DFT results

formula & symmetry & case & experiment & functional & calculated band gap [eV] \\
\hline
monoclinic WNbCr2C3 & No. 8 & - & - & HSEsol & 0.00 \\
tetragonal ordered In0.5Ga0.5As (100) surface & No. 115 & film thickness 18.7 Å & In0.5Ga0.5As (alloy, F-43m): band gap = 0.72 eV (polycrystal, 300 K, direct, n = 5e16 to 2.5e18 cm-3, photoconductivity) & HSE & 1.08 \\
Ru2CoCu & P-6m2 & (11-20) surface, 3.9 Å film & - & HSEsol & 0.00 \\
epsilon′-FeH (11-20) surface & - & film thickness 3.9 Å & - & HISS & 0.00 \\